| crystal | space group | case | functional | volume per atom [Å³ per atom] |
|---|---|---|---|---|
| ZrPtNi<sub>3</sub>Pd | Cm | Cm order with 33% unlike pairs | EAM (force field) | 14 |